First-principles data

formula	symmetry	case	theory	remark	result
CsCl-type RuSi(110) slab with one B-for-Si substitution 4.2 Å below its Ru/Si-terminated surface	-	-	BEEF-vdW on rescaled rev-vdW-DF2 geometries	the same calculation in rev-vdW-DF2 missed its lab check on pure metals	substitutional impurity formation energy (μ_B set by gaseous BH3 minus 3/2 H2, μ_Si by bulk solid Si) 0.81 eV
the aqueous cleavage of the Ge-Sn bond of GeH3-SnH3 (a cluster model of GeSn) by HF	-	3 further explicit waters, etchant at 1 mol/L, direct path with no adduct	PBE0-D3(BJ)/SMD//B3LYP-D4	this method missed its lab check	reactant-complex free energy at 25 °C, referenced to the free reactants 27.5 kJ/mol; Gibbs energy of the first transition state relative to the separated reactants (Ge-F forms, Ge-Sn breaks and 2 H transfers, 25 °C) 138.9 kJ/mol; G(intermediate) − G(separated reactants) at 25 °C (bond broken, new group on the center) 127.4 kJ/mol; ΔG(TS2, 2 H transfers) vs. separated reactants at 25 °C 141.7 kJ/mol; Gibbs free energy of the product complex relative to the separated reactants at 25 °C 57.6 kJ/mol
gas-phase reaction MnCp2 + HF → MnCpF + CpH	-	-	PBE0-D3(BJ)	not checked against measurements; a ground state's spin is unsure; the reactants first form a complex; the barrier from the reactants' complex may be much higher	one-step enthalpic barrier at 298 K, measured from the isolated reactants -14.0 kJ/mol; activation entropy at 298 K and 1 bar for a single step, relative to separated reactants -153 J/(mol K)
Re at the Σ3 (112)[1-10] symmetric tilt grain boundary in bcc Mo	-	substituting on the most compressed Mo site, one solute atom per 0.73 nm²	r2SCAN	this method missed its lab check	segregation energy relative to a substitutional site in bulk Mo (negative = favorable segregation) -0.08 eV
gas-phase reaction Fe(CO)4(thf) → Fe(CO)4 + THF	-	thf: tetrahydrofuran	a collision-limit estimate on ωB97M(2)//PBE0-D3(BJ)	not checked against measurements; far from the other functionals; a ground state's spin is unsure	upper limit of log10 k∞ (k∞ in s⁻¹) at 200 °C 3.9; upper limit of log10 k∞ (k∞ in s⁻¹) at 300 °C 6.7; upper limit of log10 k∞ (k∞ in s⁻¹) at 400 °C 8.6
thermal atomic layer deposition of MoSi2 from MoCl5 followed by SiH3N(CH3)2 on the Si-terminated (112) surface of tetragonal MoSi2	-	doses: 10 Pa for 2 s then 100 Pa for 10 s, with 5 s purges	a mean-field microkinetic model on optB88-vdW//rev-vdW-DF2 (worse than guessing on published processes)	this model missed its lab check; some by-products' volatility is assumed; saturation is unsure, as dense layers rebuild the surface; etching; that may be false, as this functional puts deposition too far uphill; the amount may depend on the film's assumed reach	net Mo GPC at 300 °C -5.0 atoms/nm²; net Si GPC at 300 °C -10 atoms/nm²
an extra Mo atom in amorphous SiO2 with one OH group to six Si	-	charge +3, Fermi level at mid-gap, mean over cells' lowest sites	r2SCAN	not checked against measurements; the glass is a bond-switching model; the glass settled further in some cells	solution energy with bulk molybdenum as the reference state 6.93 eV; solution energy relative to a free molybdenum atom 1.32 eV
clean MgO(100)	-	etch step *OH + *OH → *O + H2O(g) (H2O forming from OH and a neighbouring OH; once the site has reacted with 2 HF), in-plane cell area of 1.41 nm²	RPBE//r²SCAN+rVV10	not checked against measurements; the initial surface may have a lower form	reaction energy (products separated) 0.53 eV; reaction energy (to the adsorbed products, before desorption) -0.45 eV
(111)-oriented polar orthorhombic Hf0.5Zr0.5O2 (space group Pca2_1) between short-circuited (0001)-oriented ruthenium electrodes	-	6 cation planes thick, ordered alloy, hcp Ru strained to fit the film, abrupt single-domain model, polarization counted from cubic fluorite, with La in place of all the outermost cations and 1/2 O removed for each outermost cation at its top interface, polarized away from the top interface, planes counted from the interface that the polarization points away from	r²SCAN+rVV10	not checked against measurements	LDOS at E_F (cation plane 1) 0.058 per eV per cation; LDOS at E_F (cation plane 2) 0.0013 per eV per cation; LDOS at E_F (cation plane 3) 8.7e-05 per eV per cation; LDOS at E_F (cation plane 4) 0.00031 per eV per cation; LDOS at E_F (cation plane 5) 0.0057 per eV per cation; LDOS at E_F (cation plane 6) 0.12 per eV per cation
the gas-phase reaction SiCl3(CH2CH2CH3) + B(OH)(OSiH3)2 → SiCl2(CH2CH2CH3)(OB(OSiH3)2) + HCl	-	second reactant: a molecular model of boron's hydroxyl; surface modeled: silica	ωB97M-V//ωB97X-D3(BJ)	not checked against measurements; part of the path wasn't followed, so the barrier may be higher	H(TS) − H(separated reactants) at 298 K on the singlet (S = 0) surface 90.7 kJ/mol
adsorbed CO on the Hf/N-terminated (100) surface of HfN	-	A = 1.03 nm²	RPBE//rev-vdW-DF2	not checked against measurements	average E_ads at 11.7 adsorbates/nm², negative for exothermic adsorption -0.44 eV; average E_ads at 13.6 adsorbates/nm², negative for exothermic adsorption -0.23 eV; average E_ads at 14.6 adsorbates/nm², negative for exothermic adsorption -0.14 eV
gaseous InCl(OiPr)	-	name: chloro(isopropoxo)indium	CCSD(T)//ωB97X-D3(BJ)	not checked against measurements; the ion is at best metastable	adiabatic ionisation potential (AIP) 7.48 eV
AlH3Br/Al3Sc(111) with mixed Al/Sc termination	-	-	optB88-vdW//rev-vdW-DF2	the same calculation in rev-vdW-DF2 missed its lab check; some starts fell apart, so it may be short-lived	E_form (ref. Al(s), HBr(g), H2(g)) -2.15 eV
Ir	Fm-3m	freestanding 1.78-nm-thick (111)-oriented thin film, slab of 8 atomic layers, ordered H adlayer (7.8 atoms/nm²) on the top surface, 300 K, transport along [10-1]	r2SCAN	not checked against measurements	G_ball/W (ΔE_F = -0.2 eV) 33.4 G₀/nm; G_ball/W (ΔE_F = -0.1 eV) 32.9 G₀/nm; G_ball/W (ΔE_F = +0.1 eV) 31.4 G₀/nm; G_ball/W (ΔE_F = +0.2 eV) 33.6 G₀/nm
an isolated pair of neutral Y and Ag atoms	-	lowest electronic state found, relative to the separate atoms	scalar-relativistic MP2	not checked against measurements	interaction energy at a separation of 0.3 Å 10859.9 eV; interaction energy at a separation of 0.4 Å 5218.6 eV; interaction energy at a separation of 0.45 Å 3673.4 eV; interaction energy at a separation of 0.5 Å 2667.5 eV; interaction energy at a separation of 0.6 Å 1522.2 eV; interaction energy at a separation of 0.7 Å 913.9 eV
hydrogenated amorphous silicon carbide (a-SiC:H, 42 at.% H, Si40C44H60 cell)	-	reaction Si-CH3 + H2O → Si-OH + CH4 of one molecule with one Si-CH3 bond, at one 1.88 Å bond picked for a low transition state, with the attacked Si bonded to 2 C and 2 Si, and the leaving C to 3 H and 1 Si at angles of 108°, 109° and 114° to the bond, before the molecule comes	r²SCAN+rVV10	the glass is a bond-switching model	attacked-Si Bader charge 1.65 e; atoms-in-molecules (AIM) net charge of the leaving carbon -0.69 e
indium arsenide (InAs)	F-43m	(111) intrinsic stacking fault, n = 10×10²⁰ cm⁻³	LDA on r²SCAN geometries	not checked against measurements	fault energy per unit area 47.3 mJ/m²
gaseous SnH3(iPr)⁻	-	doublet, anion of: trihydrido(isopropyl)tin	ωB97X-D3(BJ)	the ion is at best metastable	Hirshfeld charge of the tin atom -0.07 e; q_min (Hirshfeld, one terminal H on central Sn) -0.20 e; highest Hirshfeld charge on a terminal H atom bonded to the central Sn -0.17 e; iPr group charge (Hirshfeld) -0.36 e; Sn Hirshfeld spin population 0.53; lowest spin population from Hirshfeld analysis for a terminal hydrogen attached to the tin centre 0.01
bare Ru(0001)	-	reaction [C6H5N]H* + AlEt3 → [C6H5N]AlEt2* + C2H6 (AlEt3 = triethylaluminium) at a full inhibitor layer of aniline (bound by aniline → C6H6N* + ½ H2; 1.9 per nm²), 1.57 nm² cell	rev-vdW-DF2//r²SCAN+rVV10	not checked against measurements; a higher saddle may lie on the way	apparent activation energy relative to the separated reactants -0.53 eV; activation energy from the adsorbed state 1.06 eV
Nb	-	V_Nb–Mn_Nb center, in the lowest-energy configuration along its migration path	RPBE	-	local magnetic moment on the solute atom 0.0 μB; defect-induced magnetic moment change ΔM 0.0 μB
reaction CH2I(g) + e⁻ → CHI⁺(g) + H⁻(g) + e⁻	-	-	r²SCAN-D4//ωB97X-D3(BJ)	not checked against measurements	thermochemical threshold E_th(0 K) 12.34 eV
Si(100)-(2×1) with the dangling bond of every dimer atom saturated by one H	-	Si atom (in Cl5Si2; bonded to 3 Cl and Si) of the adsorbed product of the step Si-H* + Si2Cl6 → Si-Si(SiCl3)Cl2* + HCl (SiCl3 = trichlorosilyl), adsorbate coverage of 0.85 per nm²	PBEsol ΔSCF on r²SCAN+rVV10 geometries	not checked against measurements; the product may have lower forms	Si 2p3/2 binding energy minus that of Si bonded to 3 Cl and Si in gaseous Si2Cl6 -1.78 eV
oxygen vacancy near the a-HfO2/a-InGaZn4O7 interface	-	2.7 Å into the amorphous InGaZn4O7 from interface 1, total charge +1, reaction: H in the O vacancy → the vacancy + H on a nearby anion	HSE06 + transition-state theory with a kT/h prefactor	one path at one site in one model; not checked against measurements	log10 of the backward rate constant in s⁻¹, including ZPE correction, at 125 °C 1.7; log10 of the backward rate constant in s⁻¹, including ZPE correction, at 400 °C 6.5
ordinary oxygen site in the vicinity of the interface of amorphous HfO2 on amorphous In3GaZn2O8	-	0.5 Å into the amorphous In3GaZn2O8 from interface 1, total charge +1, reaction: O-H → H on another O, sought towards the channel's middle	r2SCAN	one path at one site in one model; not checked against measurements	reverse energy barrier 0.61 eV